Computed values

At the r²SCAN+rVV10 level, one Re atom on free-standing monolayer 1H-WSe2 with one W vacancy (remark: this method missed its lab check) shows an E_f at the lowest-energy site (μ_Re = bulk Re) of -3.99 eV and an energy of the lowest-energy site referenced to the adatom on the pristine sheet of -11.12 eV. According to r²SCAN+rVV10, one rhenium atom on an unsupported 1H-MoS2 monolayer with a pair of sulfur vacancies stacked directly above one another in the two faces (remark: this method missed its lab check) has an E_f at the lowest-energy site (μ_Re = bulk Re) of 3.48 eV, an energy change on moving one Re atom from the bulk to the transition state for crossing the sheet of 5.78 eV, an energy of the lowest-energy site referenced to the adatom on the pristine sheet of -2.79 eV and an energy relative to an adatom on the pristine sheet at the transition state for passing through of -0.48 eV.